Simulation summary

β-AlGaO3–β-AlIn0.5Ga0.5O3 heterointerface grown on β-Ga2O3(001) by a dielectric-dependent hybrid + spin-orbit coupling (remark: this method failed a lab check: barrier for holes) → hole barrier from the first layer into the second -0.172 eV
film of NiSi(001) (Pnma) on Ge4As2Te7(0001) (R-3m) by r2SCAN+rVV10 → shortest distance across 2.52 Å, interface dipole 0.207 eV
TiAl(101) (P4/mmm) on top of KAuO2(011) (Pmmm) by r2SCAN+rVV10 with HSE06 band edges (remark: this method failed a lab check: a barrier's change between two metals on one substrate) → electron barrier 1.54 eV, hole barrier 1.36 eV
film of Cu(100) (Fm-3m) on BaTiO3(100) (Amm2) by r2SCAN+rVV10 → shortest distance across 2.03 Å, interface dipole 0.399 eV
Fm-3m Rh(100) on P-4m2 AlInAs2(001) [zincblende (100)] by r2SCAN+rVV10 (remark: this method failed a lab check: work of separation) → work of separation 2.78 J/m²
Al0.1875Ga0.8125N–In0.0625Ga0.9375N heterointerface grown on GaN(0001) by HSE06 + spin-orbit coupling → electron barrier from the first layer into the second -0.386 eV, calculated first layer's gap 3.57 eV, calculated second layer's gap 2.96 eV
film of CuAlO2(01-12) (R-3m) on LaYO3(100) (Pnma) by r2SCAN+rVV10 → work of separation 1.65 J/m², shortest distance across 1.83 Å, interface dipole 0.927 eV
film of Sn(100) (I41/amd) on ScPd3(110) (Pm-3m), fit 4 by r2SCAN+rVV10 → work of separation 2.86 J/m², shortest distance across 2.62 Å, contact potential -0.311 eV
Ag(001)/polar orthorhombic hafnia-type HfO2(210) interface by r2SCAN+rVV10 (remark: this method failed a lab check: a work of adhesion's change between two substrates) → work of separation 0.920 J/m², work of adhesion (at most twice the metal's surface energy) 0.915 J/m², contact angle 107 degrees
P63/mmc AuSn(10-11) on Amm2 La4O4Se3(010) by r2SCAN+rVV10 (remark: this method failed a lab check: work of separation) → work of separation 1.14 J/m²
LaTaO4(100) (P21/c)/LaAlO3(10-14) (R-3c) by r2SCAN+rVV10 with HSE06 band edges → valence offset (film less substrate) -0.106 eV, conduction offset (film less substrate) -0.351 eV
N1 O1 Ta1 (space group C2/m, No. 12) by r²SCAN → density 8.68 g/cm³, energy above competing phases 44 meV/atom, cohesive energy 7.30 eV/atom